Computed values

Calculations on the (001) surface of YCo2B2 (space group I4/mmm) (ending in half a plane of Y over B) with r2SCAN meta-GGA yield a surface energy of 2.11 J/m2.

With r²SCAN+rVV10, we obtain for the (101) surface of V3(P2S6)2 (space group C2) (ending in 2 P over 2 S) a surface energy of 0.57 J/m2.

With r2SCAN meta-GGA, we obtain for a (111) slab of TlYb (space group Pm-3m, No. 221) (top layer half a plane of Tl, then Yb) a surface energy of 0.87 J/m2.

Calculations on a (11-20) slab of BaS3Ta (space group P63/mmc, No. 194) (top layer half a plane of S, then BaTaS) with r2SCAN meta-GGA yield a surface energy of 0.36 J/m2.